Crystal  Space group  System  Theory  Remark  Y 3d BE shift referenced to the same crystallographic site in the pristine host [eV]  Y 3d core-level binding energy shift relative to the average over Y sites in the perfect crystal [eV]
cubic Y2O3  Ia-3  interstitial H next to interstitial H, charge 0, atom: Y with 6 O at 2.18 to 2.64 Å, 3.6 Å from the defect  PBEsol ΔSCF on r²SCAN geometries  such values missed their lab check, which had only other elements  0.35  0.32